Computed values

| crystal | symmetry | system | functional | result |
|---|---|---|---|---|
| monoclinic Mg2ScAl3O8 | No. 8 | - | GGA-PBEsol | lowest optical-branch frequency at the BZ center (negative for an imaginary mode) 64.82 1/cm; average electronic part of the relative permittivity 3.693; direction-averaged n(0) 1.922 |
| monoclinic AlNbO4 | C2/m | +3% uniaxial strain along [010] | r²SCAN | lowest optical-branch frequency at the BZ center (negative for an imaginary mode) 106.8 1/cm; average electronic part of the relative permittivity 3.914; direction-averaged n(0) 1.978 |
| tetragonal Ta6Zn2AlIn3 | No. 107 | - | PET-OMAD-S (machine-learned potential) | lowest optical-branch frequency at the BZ center (negative for an imaginary mode) 59.44 1/cm |
| rhombohedral NaPt2S3 | No. 166 | - | PET-OMAD-S+D3(BJ) (machine-learned potential) | lowest optical-branch frequency at the BZ center (negative for an imaginary mode) 79.57 1/cm |
| cubic HfPtNiZn | No. 216 | biaxial ε_∥ = -1%, (111) plane | GGA-PBEsol | lowest optical-branch frequency at the BZ center (negative for an imaginary mode) 105.9 1/cm |
| tetragonal PbGeTe4 | No. 97 | biaxial ε_∥ = +1%, (001) plane | LDA | lowest optical-branch frequency at the BZ center (negative for an imaginary mode) -94.56 1/cm |
| rhombohedral Ca2Zn3SSe4 | No. 160 | - | r²SCAN | lowest optical-branch frequency at the BZ center (negative for an imaginary mode) -27.92 1/cm; average electronic part of the relative permittivity 5.163; direction-averaged n(0) 2.272 |
| tetragonal In4NPAs2 | No. 111 | - | GFN1-xTB (tight binding) | lowest optical-branch frequency at the BZ center (negative for an imaginary mode) 19.81 1/cm |
| BaAl5 | P6/mmm | - | PET-OMat-S (machine-learned potential) | lowest optical-branch frequency at the BZ center (negative for an imaginary mode) 60.35 1/cm |
| tetragonal RuCoNiAl3 | No. 99 | biaxial ε_∥ = +1%, (110) plane | r²SCAN | lowest optical-branch frequency at the BZ center (negative for an imaginary mode) 136.4 1/cm |
| cubic BaOsO3 | No. 221 | P = 16 GPa | LDA | lowest optical-branch frequency at the BZ center (negative for an imaginary mode) 146.4 1/cm |
| rhombohedral MgSc2SnO6 | No. 146 | P = 12 GPa | GGA-PBEsol | lowest optical-branch frequency at the BZ center (negative for an imaginary mode) 199.6 1/cm; average electronic part of the relative permittivity 4.330; direction-averaged n(0) 2.081; birefringence Δn (n_e − n_o) -0.071 |